* AgCu4 (P4/nmm), (001) surface, 17.1 Å film: DFT-PBEsol density of states within about 0.2 eV of the Fermi level 0.301 states/eV per atom
* U₃PdPt₂In₃ (P6̄): DFT-HSE06 calculated band gap 0.00 eV
* Cu2Al (Cmcm), (001) surface, 6.4 Å film: MACE-MPA-0 (machine-learned potential) surface energy 1.12 J/m2
* TiHf₂C₂N (P3m1), Se atom occupying a C lattice site (SeC) (next to 3 Hf and 3 Ti), substitution level 1/8: r2SCAN+SOC density of states within about 0.4 eV of the Fermi level 0.277 states/eV per atom
* Cs₂TlVSe₄ (I4̄2m), (100) face, film thickness 4.2 Å: vdW-DF2 (remark: doubtful: it includes the strain energy of another functional's geometry) surface energy 0.27 J/m2
* trirutile-type MgBi₂O₆, Ti atom occupying a Mg lattice site (TiMg), substitution level 1/4: DFT-r2SCAN lattice constant a 4.860 Å, lattice constant c 9.875 Å, mean distance from the doped site to its 6 nearest neighbours 1.987 Å, change in volume per atom 1.883 %
* β-MoSi₂, Sn atom occupying a Si lattice site (SnSi), x_Sn = 2.78%: DFT-HSE06 calculated widest gap near the Fermi level 0.523 eV, calculated gap between filled and empty levels 0.523 eV
* MgCuAgGeO₄ (I4̄): DFT-r2SCAN density 5.440 g/cm³, mean distance to the nearest neighbour 1.910 Å, lattice constant a 4.953 Å, lattice constant c 8.269 Å, mean distance from Ag to its 4 nearest neighbours 2.357 Å, mean distance from Cu to its 4 nearest neighbours 2.135 Å
* Cu₆Zn (R3̄): DFT-PBEsol formation energy -0.04 eV/atom
* Nb₂RhAu₂ (Immm), (001) face, film thickness 14.3 Å: DFT-PBEsol work function 5.08 eV
* Pd₈Au₂Te (C2/m), (110) face, film thickness 3.9 Å: PET-MAD-S 1.6 (machine-learned potential) surface energy 1.47 J/m2
* Mg₃CrN₄ (Pmn2₁), O atom occupying a N lattice site (ON) (site 2 of 3), substitution level 1/16: r2SCAN+rVV10 (remark: doubtful: it includes the strain energy of another functional's geometry) substitution energy -3.09 eV
* GaTaO₄ (Pna2₁): DFT-r2SCAN lattice constant a 5.578 Å, lattice constant b 9.272 Å, lattice constant c 4.971 Å, density 8.130 g/cm³, mean distance to the nearest neighbour 1.919 Å, shortest distance between two atoms 1.900 Å
* YSc₃In₂N₆ (P3m1), neutral Sc antisite on the In site (ScIn) (site 1 of 2), 48-site supercell: DSH calculated widest gap near the Fermi level 1.800 eV, calculated gap between filled and empty levels 1.800 eV
* SrCa₂Zn₈Ga (R3̄m): DFT-PBEsol bulk modulus 60 GPa
* Pd₅Au₂Te (I4/mmm), (100) face, film thickness 8.1 Å: DFT-r2SCAN density of states within about 0.2 eV of the Fermi level 0.509 states/eV per atom
* CoPTe (Pca2₁), (010) face, film thickness 17.4 Å: TM electron affinity 4.52 eV
* Hf2VPd9 (P4/mmm): HISS density of states within about 0.4 eV of the Fermi level 0.126 states/eV per atom, spin polarisation near the Fermi level 5.04 %, largest spin moment on one atom 2.002 μB
* Sr₃Zn₁₁ (C2/m), neutral O at an interstitial site (Oᵢ), 28-site supercell: vdW-DF2 density of states within about 0.4 eV of the Fermi level 0.368 states/eV per atom
* Hf₅SnSb₂ (I4/mcm), (101) face, film thickness 5.0 Å: DFT-PBEsol density of states within about 0.2 eV of the Fermi level 0.960 states/eV per atom
* Ni₂SiO₄ spinel, Ga atom occupying a Ni lattice site (GaNi), substitution level 1/16: r2SCAN+rVV10 net spin moment of the cell 29 μB, largest spin moment on one atom 1.653 μB
* Hf₂TaGe₂ (P4/mbm), (100) face, film thickness 10.3 Å: optB86b-vdW (remark: doubtful: it includes the strain energy of another functional's geometry) surface energy 2.57 J/m2
* Cu₂CdSiS₂Te₂ (Fmm2): DFT-r2SCAN volume 23.3 Å³/atom
* Li₂O (Fm3̄m), Ni atom occupying a Li lattice site (NiLi), substitution level 1/32: r2SCAN+rVV10 net spin moment of the cell 1 μB, largest spin moment on one atom 0.921 μB